Computed values

formula  system  theory  remark  result
interstitial B at the coincidence interface of C54 TiSi2(001) with Si-terminated 3C-SiC(111)  one solute atom per 0.59 nm², matched at 3:7 surface cells, rotated by 10.7°, SiC strained by 1.6% and 1%, with a the shortest axis and c the longest  DFT (r2SCAN)  not checked against measurements; an idealized interface, with no sites tried inside the SiC; a lower, rearranged form isn't counted  fracture-surface segregation energy of an interstitial solute relative to bulk TiSi2, solute on the TiSi2 side (negative if bound) -0.62 eV
interstitial F at the metastable form of the coincidence interface of C54 TiSi2(001) with N-terminated wurtzite AlN(000-1)  one solute atom per 0.79 nm², matched at 4:9 surface cells, rotated by 0.1°, AlN strained by 2.5% and 1.9%, with a the shortest axis and c the longest  DFT (r2SCAN)  not checked against measurements; an idealized interface, with no sites tried inside the AlN; the clean interface may be only metastable; a lower, rearranged form on a fracture surface isn't counted; the conductor would break within itself first; includes a transfer of charge that parted faces wouldn't have  free surface segregation energy, bulk TiSi2 interstitial site → AlN fracture surface (negative when surface-bound) -2.28 eV
interstitial H at the coincidence interface of C54 TiSi2(001) with bcc Ta(110)  one solute atom per 1.18 nm², matched at 6:15 surface cells, rotated by 10.7°, Ta strained by 1.6% and 0.2%, with a the shortest axis and c the longest  DFT (r2SCAN)  not checked against measurements; an idealized interface, with no sites tried inside the Ta; the conductor would break within itself first  fracture-surface segregation energy of an interstitial solute relative to bulk TiSi2, solute on the TiSi2 side (negative if bound) -0.80 eV
interstitial C at the coincidence interface of C54 TiSi2(001) with Ru(0001)  one solute atom per 0.79 nm², matched at 1:3 surface cells, rotated by 29.9°, Ru strained by 2% and 1.4%, with a the shortest axis and c the longest  DFT (r2SCAN)  not checked against measurements; an idealized interface, with no sites tried inside the Ru; the conductor would break within itself first  free-surface segregation energy from an interstitial site in bulk TiSi2 (negative if bound) (solute on the Ru fracture surface) -2.08 eV
interstitial H at the coincidence interface of C54 TiSi2(001) with two sheets of graphene  one solute atom per 0.59 nm², matched at 1:4 surface cells, rotated by 0.1°, graphene strained by -2.8% and -3.4%, with a the shortest axis and c the longest  r2SCAN+rVV10  not checked against measurements; an idealized interface, with no sites tried inside the graphene  free-surface segregation energy from an interstitial site in bulk TiSi2 (negative if bound) (solute on the graphene fracture surface) 0.94 eV
interstitial O at the metastable form of the coincidence interface of C54 TiSi2(001) with N-terminated TiN(111)  one solute atom per 1.38 nm², matched at 7:19 surface cells, rotated by 4.2°, TiN strained by -3.1% and -3.6%, with a the shortest axis and c the longest  DFT (r2SCAN)  not checked against measurements; an idealized interface, with no sites tried inside the TiN; the clean interface may be only metastable; the fracture surfaces are metastable; the host has moments that may be an artifact; the conductor would break within itself first  free surface segregation energy, bulk TiSi2 interstitial site → TiN fracture surface (negative when surface-bound) 0.75 eV